Calculated properties

According to r2SCAN, Ba2In2Sn2As (C2/m) has an absorptive part of the interband relative permittivity at 3 eV of 13 and an absorptive part of the interband relative permittivity at 5 eV of 5.4.
At the r2SCAN+U level, Sr2Cu2CoO7 (P1) shows a calculated band gap of 0.00 eV.
At the r2SCAN level, CoPd6Ag (P4/mmm) shows a resistivity–mean free path product along the worst axis of 16.2 ×10⁻¹⁶ Ω m².
At the r2SCAN+rVV10 level, NbSeBr3 (P2/c) shows an average Nb Bader charge of 1.74 e, an average Se Bader charge of -0.22 e and an average Br Bader charge of -0.51 e.
At the r2SCAN level, Rh2PtAl (Cmmm) shows a density of states at the Fermi energy including spin-orbit interaction of 0.70 per eV per atom and a cohesive energy with SOC of 5.37 eV atom⁻¹.
According to r2SCAN shifted to the HSE06 gap, CuInHfSeS2 (Cmcm) has a refractive index for 589 nm light polarised parallel to the a-axis of 3.46, a nb(589 nm) of 3.35 and a refractive index at 589 nm for light polarized along c of 3.65.
At the r2SCAN level, Rb3Rh2O4 (Cmcm) shows a principal component of the electric field gradient at the oxygen site of -5.44 ×10²¹ V/m², an oxygen electric field gradient (EFG) asymmetry parameter of 0.72, an O quadrupolar coupling constant CQ (absolute value) of 3.37 MHz and a highest O NQR frequency of 0.933 MHz.
At the r2SCAN level, V2CrCoIr2Al2 (P-4m2) shows an absorptive part of the interband relative permittivity at 3 eV of 27 and an absorptive part of the interband relative permittivity at 5 eV of 11.
According to r2SCAN+rVV10, CrTaSe4 (P2/m) has an elastic stiffness constant C11 of 107 GPa, an elastic stiffness constant C12 of 19.1 GPa, an elastic stiffness constant C13 of 11.5 GPa, an elastic stiffness constant C22 of 106 GPa, an elastic stiffness constant C23 of 13.6 GPa and an elastic stiffness constant C33 of 39.1 GPa.
According to r2SCAN, TaCoB2 (Pnma) has a closest B–B contact distance of 1.85 Å, a distance between the nearest cobalt and boron atoms of 1.99 Å and a distance between the nearest tantalum and boron atoms of 2.39 Å.
According to r2SCAN+U+rVV10, VF4 (vanadium(IV) fluoride) (Cmmm) has a distance between the nearest vanadium and fluorine atoms of 1.73 Å.
At the r2SCAN level, Sc6CrSb2 (P-62m) shows a formation energy per atom of -0.59 eV atom⁻¹.